First-principles data

Calculations on SiH2(NEt2)2 adsorbed on Si(111), with one Cl on each top Si atom (non-dissociative adsorption, θ = 0.65 nm⁻²) with r2SCAN+rVV10 (remark: the gap nearly closes, so it's sensitive to the cell and method) yield a closest nonbonded contact between adsorbate H and surface Cl of 2.85 angstrom. Calculations on B on C's site with added H near the interface of SiO2 on the polar faces of 4H-SiC (3.8 Å into the 4H-SiC from interface 1, the Si face, (0001), of 4H-SiC against SiO2) with DFT-HSE06 (remark: one site in one model; not checked against measurements) yield a passivation reaction energy referenced to H₂ molecules, with the Fermi level at midgap of 4H-SiC (negative = exothermic) of 0.48 eV. Calculations on a Ga atom (bonded to 4 O; 3.60 Å from the defect) at an O vacancy with one H 2.9 Å away (charge -1; as H on metal; the missing O was bonded to 3 In; the metals nearest to the vacant site are In at 1.9 Å, In at 1.9 Å, In at 2.0 Å, Zn at 2.9 Å and Ga at 3.5 Å) in a-InGaZnO₄ obtained at a quenching rate of 3 K ps⁻¹ with DFT-r2SCAN (remark: not checked against measurements; a learned potential made the glass; metals trap two of the electrons, and in HSE06 such forms are almost never as stable as charge +1; includes a lasting rearrangement of the glass; without the cell's charged background, about 0.2 eV higher per unit of positive charge; with the core hole its sign may differ) yield a Ga 1s XPS binding energy shift (initial-state approximation) referenced to the mean of all Ga sites in the defect-free film of -0.55 eV and an initial-state gallium 1s core-electron binding energy minus that of the same atom without the defect of -0.11 eV. With DFT-r2SCAN, we obtain for S-decorated O vacancy near the interface of amorphous SiO₂ on amorphous InGaZnO₄ (depth in a-InGaZnO₄ = 3.3 Å, relative to interface 1) (remark: one site in one model; one charge is only metastable; the glass itself may hold the carrier; the same calculation in HSE06 missed its lab check) a (+2/+1) charge transition level above the VBM of amorphous InGaZnO₄ of 1.66 eV. With RPBE on r2SCAN geometries, we obtain for aluminum-site vanadium in Mo₃Al [Pm3̄n] (remark: not checked against measurements) a V impurity formation energy, referenced to bulk V and bulk Al of 1.08 eV. Calculations on tin-doped Ga₂O₃ in the α (R-3c) phase (Sn on 3.12% of Ga sites, 1.3×10²¹ Sn atoms per cm³) (regularly spaced neutral dopants, constrained to the pristine r2SCAN cell, no SO coupling) with DFT-r2SCAN (remark: not checked against measurements) yield a number of conduction electrons per impurity atom of 1. Calculations on a vacancy of O in rutile GeO2 [P42/mnm] (net spin 1 μB at charge +1 and 0 μB at charge 0) with HISS (remark: one charge is never the lowest (negative U); such values missed their lab check) yield a ΔE_rel at q = +1, initial geometry q = 0 of 1.60 eV, a Huang–Rhys factor S for relaxation in charge state +1 from the geometry of charge state 0 of 40, an accepting-mode phonon energy ħΩ for charge state +1, along the +1/0 configuration coordinate of 35 meV, a ΔE_rel at q = 0, initial geometry q = +1 of 1.39 eV, a Huang–Rhys factor S for relaxation in charge state 0 from the geometry of charge state +1 of 32 and an accepting-mode phonon energy ħΩ for charge state 0, along the +1/0 configuration coordinate of 37 meV. Calculations on C on O's site next to Li on Ga's site in beta-Ga2O3 [C2/m] (charge +2, at a 6-fold site of Ga, 3-fold site of O and a 4-fold site of O, C1 symmetry, local vibrational mode: the 2nd highest of 3, mainly a stretch of O-C) with DFT-r2SCAN (remark: its lab check passed, but had no case like this; the structure may be metastable in r2SCAN) yield a Δω_harm (¹²C→¹³C at defect C) of -29.3 1/cm and a change in harmonic vibrational frequency on ¹⁸O labelling of one ¹⁶O lying 1.30 Å from the C of the defect of -21.8 1/cm. Calculations on Sr-substituted Pbca Hf₀.₅Zr₀.₅O₂ (antipolar orthorhombic), Sr/(all cations) = 3.12%, compensating O vacancy site fraction = 1.56% (lattice-matched to the polar phase's (111) plane under +1% biaxial strain, own minimum-energy orientation, cation disorder from a single Zr₁₆Hf₁₅SrO₆₃ SQS) with r2SCAN+rVV10 yield an average QTAIM atomic charge of Sr of 1.60 e, an average QTAIM atomic charge of Hf of 2.73 e, an average QTAIM atomic charge of Zr of 2.69 e and an average QTAIM atomic charge of O of -1.36 e. Calculations on the etch step CH3F(g) → CH3 (on 1 Au) + F (on 2 Au) (CH3F breaking its C-F bond) on Au (111) surface, no adsorbates (1.16 nm² surface cell) with transition-state theory on rev-vdW-DF2//r2SCAN+rVV10 (remark: not checked against measurements; a structure isn't fully relaxed) yield a log10 r (r in s⁻¹ per free site) from the gas phase at 1 Torr, 25 °C of -28.6, a log10 r (r in s⁻¹ per free site) from the gas phase at 1 Torr, 250 °C of -14.7, a log10 r (r in s⁻¹ per free site) from the gas phase at 1 Torr, 600 °C of -7.0, a common logarithm of the elementary-step rate constant in s⁻¹ at 25 °C, referenced to the adsorbed state of -21.7 and a common logarithm of the elementary-step rate constant in s⁻¹ at 250 °C, referenced to the adsorbed state of -7.1. With HSE06 on r2SCAN geometries, we obtain for a Ga atom (bonded to 4 O; 2.34 Å from the defect) at interstitial H (charge -1; as a hydroxyl; nearest metals Ga at 2.3 Å, Zn at 2.6 Å, Zn at 2.7 Å, Ga at 2.7 Å and Ga at 3.4 Å) in amorphous ternary oxide containing gallium and zinc in a mole ratio of 1 to 5 (remark: such values missed their lab check; a learned potential made the glass; metals trap two of the electrons, and in HSE06 such forms are almost never as stable as charge +1) a C_Q(⁷¹Ga) of -13.8 MHz. Calculations on the complex formed by a hydrogen interstitial and magnesium-site sodium in periclase (MgO) (charge 0, atom: Mg with 6 O at 1.98 to 2.29 Å and 1 H at 2.00 Å, 2.0 Å from the defect) with DFT-r2SCAN yield a ground-state partial charge on magnesium from Bader analysis of 1.67 e and a defect-induced change in the Bader charge on magnesium of 0.00 e. Calculations on the 1st TS of Si-O scission in SiO₂ wet etching (etchant HF, water solvent, cluster model SiF₃-OSi(OH)₃) (no further explicit waters, etchant at 1 mol/L, associative path; at this point: Si-F forms and H transfer) with B3LYP-D4/C-PCM yield a d(Si–O) for the bond to the leaving group of 1.693 angstrom, a modulus of the imaginary frequency ωi of 1092 1/cm, a silicon–fluorine separation along the forming bond of 1.961 angstrom and a ∠(incoming group···central atom–leaving group) of 72 deg. Calculations on atomic Si adsorbed on Si-terminated NiSi2(111) precovered with 5.2 CH3 per nm² (surface cell area 1.15 nm²) with r2SCAN+rVV10//rev-vdW-DF2 (remark: the same calculation in rev-vdW-DF2 missed its lab check on clean surfaces) yield an E_form using SiH₄ gas and H₂ gas as references of 0.12 eV and a ΔΔE_ads vs. clean surface (positive = weaker binding) of 0.10 eV. With ωB97M-V/C-PCM//B3LYP-D4, we obtain for aqueous acid attack by H₃O⁺ on cluster-modeled SiO₂ (Si(OSiH₃)F₂-OSiH₃) with hydrolytic Si-O bond rupture (1 extra explicit H2O, 1 M etchant, associative mechanism) (remark: this method missed its lab check; with so few waters the separated reactants lie too high, so the etchant seems too reactive) a G(reactant complex) − G(separated reactants) at 25 °C of 48.4 kJ/mol, a Gibbs free energy of the first intermediate (adduct) relative to the separated reactants at 25 °C of 89.9 kJ/mol, a Gibbs free energy change from the isolated reactants to the second transition state (hydrogen transfer) at 25 °C of 112.9 kJ/mol, a free energy of intermediate 2 (an adduct) with respect to the isolated reactants at 25 °C of 81.4 kJ/mol, a free energy of adduct intermediate IM3 with respect to the isolated reactants at 25 °C of 84.3 kJ/mol and a ΔG(TS3, H transfer) vs. separated reactants at 25 °C of 100.2 kJ/mol. Calculations on cation–anion co-doped tetragonal ZrO₂ (P42/nmc) with La on 3.12% of cation sites and Cl on 1.56% of anion sites (stress-free, Zr₃₁LaO₆₃Cl SQS supercell, one configuration) with DFT (LDA) (remark: the same calculation in r2SCAN+rVV10 missed its lab check) yield a relative energy (polar Pca2_1 phase = 0) of 28.8 meV per formula unit. With PBEsol on HSE06 geometries, we obtain for the complex formed by the indium vacancy and indium-site silicon in zincblende InP [F4̄3m] (charge -1, spin 1/2, about C1 symmetry, nucleus: P with 3 In at 2.55 to 2.56 Å, with the most spin) an integrated spin magnetization in the atom's Voronoi volume of 0.561 electrons. With RPBE, we obtain for diffusion of the Si self-interstitial along the coincidence interface of B20 CoSi(001) with Ta-terminated WC-type TaN(0001) (8:21 surface unit cells, twist angle 0°, in-plane strain in TaN of -0.5% and -1.5%) (remark: the same calculation in r2SCAN missed its lab check; an idealized interface; a path might leave an antisite behind; not relaxed in its magnetic state; the defect's lowest form includes an antisite, and might come apart; the interface was relaxed in a higher electronic state) a migration barrier along the easiest direction, referenced to bulk of 1.08 eV. With G0W0@ωB97X-D3(BJ)//ωB97X-D3(BJ), we obtain for gaseous ZnCl(dmp) (name: chloro(3-dimethylaminopropyl)zinc) a vertical ionization energy from occupied level 1 (counted from the HOMO, degenerate levels as one) of 8.9 eV. With rev-vdW-DF2, we obtain for O₂(ads) → 2 O(ads) on the Ru(101̄5) surface with a preadsorbed dmbd coverage of 1.2 nm⁻² (1.69 nm² cell, dmbd: 2,3-dimethylbutadiene) (remark: this method missed its lab check on clean surfaces' barriers) a reverse barrier referenced to the products adsorbed separately of 3.69 eV. Calculations on a C atom (bonded to 3 H and C; one of 2 alike) of intact adsorbed SiH3(NEt2) on Mo(110) (clean surface) (coverage 0.89 × 10¹⁴ cm⁻²) with PBEsol ΔSCF on r2SCAN+rVV10 geometries (remark: not checked against measurements; at best metastable, as a reacted form is lower; the hole is probably overscreened in this small cell; a charge-transfer final state, so the main line may lie higher) yield a core-level C 1s binding-energy shift (relative to C bonded to 3 H and C in gaseous SiH3(NEt2), after adding the adsorbate-free surface's work function) of -0.54 eV. With DFT-PBEsol, we obtain for cation–anion co-doped tetragonal ZrO₂ (P42/nmc) with Ta on 6.25% of cation sites and N on 3.12% of anion sites (stress-free, Zr₃₀Ta₂O₆₂N₂ SQS supercell, one configuration) (remark: not checked against measurements) a longest pseudocubic axis of 5.186 angstrom. Calculations on interstitial N next to a vacancy of Al in Al5W [P6322] (vacancy on the 2b Al site, in a hole beside the vacant site) with RPBE (remark: not checked against measurements; probably only metastable against splitting into two defects) yield a formation energy relative to the most stable N site in the extreme Al-rich limit, where a native defect has zero formation energy of 1.98 eV, a formation energy relative to the most stable N site in the extreme W-rich limit, where a native defect has zero formation energy of 1.50 eV and a formation energy relative to the most stable N site, at the midpoint of the chemical potential range of 1.74 eV. Calculations on an O atom (bonded to 1 Ga and 3 Zn; 3.64 Å from the defect) at interstitial H (charge -1; as a hydroxyl; nearest metals Zn at 2.4 Å, Zn at 2.4 Å, Zn at 2.6 Å, Zn at 2.7 Å and Zn at 3.2 Å) in amorphous Ga-Zn oxide (Ga:Zn = 1:1) with DFT-r2SCAN (remark: such values missed their lab check; a learned potential made the glass; metals trap two of the electrons; includes a lasting rearrangement of the glass; the sign means little, as η is near 1) yield a ¹⁷O quadrupole coupling constant (C_Q) of 2.41 MHz and a ηQ of 0.92. With DD-r2SCAN, we obtain for the complex formed by a fluorine interstitial and silicon-site aluminum in alpha-quartz SiO₂ (total magnetic moment 0 μB for q = 0 and 1 μB for q = -1) (remark: the same atoms are lower as another defect; a lower electronic state was found; the carrier changes its orbital on the way; one vibration describes it poorly; such barriers missed their lab check, and real ones can be far lower) a non-radiative electron-capture barrier by Marcus theory, starting from charge state 0 of 0.21 eV, a classical barrier to hole trapping by the defect in charge state -1, from configuration-coordinate curves of 0.02 eV and a Marcus activation energy for hole capture by the defect in charge state -1 of 0.05 eV. With r2SCAN on HSE06 geometries, we obtain for Ta on Hf's site next to interstitial N in monoclinic HfO2 [P21/c] (charge +1, spin 1/2, about C1 symmetry, nucleus: O with 4 Hf at 2.13 to 2.29 Å, 2.79 Å from the atom with the most spin) (remark: this charge is never the stable one) an eQV_zz/h at the ¹⁷O nucleus of -0.79 MHz and an integrated spin magnetization in the atom's Voronoi volume of 0.013 electrons. Calculations on substitutional Sb on an Si site at the coincidence interface between tetragonal MoSi₂(110) and TiN(001) (interfacial solute density of one atom per 1.06 nm², 6:12 surface cells in coincidence at 1.7°, TiN side strained by 2.7% and -3.8%) with DFT-PBEsol (remark: the same calculation in r2SCAN missed its lab check; an idealized interface, with no sites tried inside the TiN) yield a solute-induced change in the work of separation per solute atom in the Rice-Wang model, solute on the TiN side after fracture (negative = embrittling) of 0.74 eV. Calculations on an In atom (with a share of the trapped electrons; neighbours O at 2.17, 2.23, 2.32 and 2.55 Å; nearest metal In at 2.86 Å; 4.03 Å from the defect) at an O vacancy holding one H (charge -1; as H on metal; the missing O was bonded to 3 Ga; nearest metals Ga at 1.9 Å, Ga at 2.1 Å, Ga at 2.4 Å, Ga at 2.7 Å and Ga at 3.4 Å) in amorphous ternary oxide containing indium and gallium in a mole ratio of 1 to 2 with DFT-r2SCAN (remark: not checked against measurements; a learned potential made the glass; it may ionize in a larger cell; metals trap two of the electrons, and in HSE06 such forms are almost never as stable as charge +1; without the cell's charged background, about 0.2 eV higher per unit of positive charge; with the core hole its sign may differ) yield an In 1s XPS binding energy shift (initial-state approximation) referenced to the mean of all In sites in the defect-free film of 0.26 eV and an initial-state indium 1s core-electron binding energy minus that of the same atom without the defect of -0.27 eV. Calculations on the 6-cation-layer unsupported (101) slab of anatase TiO₂ (space group I41/amd) ((2×1) slab cell, clean, 2 Sm-for-Ti substitution and 1 V_O per 39 Å² surface unit cell, dopants at the slab centre) with r2SCAN+rVV10 (remark: not checked against measurements) yield a solution energy (taking up bixbyite Sm2O3 and giving off rutile TiO2) of 0.880 eV per Sm and an absolute difference in vacuum-level step between the doped and undoped films of 0.33 eV. Calculations on the In_P point defect near the Al₂O₃/In-terminated InP(001) heterointerface (7.8 Å into the InP from interface 2, the lower cation-terminated (001) face of InP against Al2O3, at a site bonded to 4 In) with DFT-HSE06 (remark: one site in one model; this method missed its lab check) yield a (+1/0) charge transition level above the VBM of amorphous Al₂O₃ of 1.83 eV, a conduction band minimum of amorphous Al₂O₃ minus the (+1/0) charge transition level of 3.61 eV, an energy of the 0/-1 transition level relative to the valence-band edge of InP of 0.94 eV, an energy from the 0/-1 defect transition level up to the InP CBM of 0.38 eV, a (0/-1) charge transition level above the VBM of amorphous Al₂O₃ of 2.18 eV and a conduction band minimum of amorphous Al₂O₃ minus the (0/-1) charge transition level of 3.26 eV. Calculations on the TiCl₃(PH₃)⁺ + Cl + 2e⁻ channel in electron ionization of gaseous TiCl₄(PH₃) with CCSD(T)//ωB97X-D3(BJ) (remark: not checked against measurements; some of this molecule's thresholds have a large triples correction) yield a thermochemical onset at 0 K of 10.75 eV. Calculations on S at the Mo/TaN coincidence phase boundary, (110) plane of Mo against the N-terminated (0001) plane of WC-type TaN (substituting on the most open Mo site, one solute atom per 1.05 nm², matched at 15:14 surface cells, rotated by 0.4°, TaN strained by 1.4% and -0.7%) with DFT-r2SCAN (remark: not checked against measurements; an idealized interface, with no sites tried inside the TaN) yield a dopant or impurity segregation energy, bulk Mo substitutional site as zero (negative if trapped) of -0.65 eV.